Computed values

Formula	Space group	System	lab value	Theory	Result
Sn2GeSi3N8	Pm, monoclinic	-	-	PET-OMat-S (machine-learned potential)	G_VRH 61.54 GPa; Young's modulus E in the Hill approximation 160.2 GPa; polycrystalline Poisson's ratio ν (Hill average) 0.302; Vickers hardness HV from an empirical formula 9.293 GPa; longitudinal sound speed in the polycrystalline material 6.802 km s⁻¹; transverse sound velocity vt of the polycrystalline aggregate 3.624 km s⁻¹
CuO	P42/mmc	+1% uniaxial strain along [110]	unstrained CuO (tenorite, C2/c): density = 6.4 g/cm³	GGA-PBE	lattice parameter a 2.951 Å; unit cell dimension c 5.148 Å; crystal density 5.893 g/cm^3; avg. NN distance rNN 1.958 Å; shortest O nearest-neighbour distance 1.958 Å; longest center-to-vertex distance in the O coordination polyhedron 1.958 Å
Ti2Hf2CN3	Pmm2, orthorhombic	+5.4% shear, axes [010] and [001]	-	MACE-MPA-0 (machine-learned potential)	energy difference ΔE with respect to the unstrained lattice 14.13 meV/atom; tangential stress 7.764 GPa
Cd4Te3S	Cm	-	-	r²SCAN	electron effective mass m* 0.11 m_e
willemite-II silicon nitride	-	-	Si3N4 (β, P63): formation enthalpy = -1.261 eV/atom	vdW-DF-C09	ΔEf -1.35 eV per atom
MoN2	P63/mmc	-	-	PET-OMAD-S (machine-learned potential)	G_VRH 186.1 GPa; Young's modulus E in the Hill approximation 467.5 GPa; elastic tensor component C11 480.6 GPa; elastic tensor component C12 187.9 GPa; elastic tensor component C13 193.6 GPa; elastic tensor component C33 851.8 GPa
MoRh intermetallic	R-3m, rhombohedral	biaxial ε∥ = -1%, (0001) plane	-	r²SCAN	average DOS within approximately ±0.2 eV of the Fermi level 0.856 states/eV per atom; ⟨vF⟩ 6.333 10⁵ m/s
Fe3C2 (iron carbide)	Pnma, orthorhombic	-	-	MACE-MPA-0 (machine-learned potential)	volume per atom 8.0 Å³ per atom